Ga2AuAgSe4 (P2/m) was studied in PBEsol, where its electron band mass equals 0.75 m_e.
Within r2SCAN, ordered AlSb0.75As0.25 (P21) (remark: doubtful: the gap is so narrow that the bands may be inverted) is found to have an electron band mass of 0.05 m_e.
CdZnLa2Cs2Se6 (Amm2) was studied in LDA, where its electron band mass equals 0.26 m_e.
AlScSb2S6 (R3m) was studied in SCAN, where its electron band mass equals 0.59 m_e.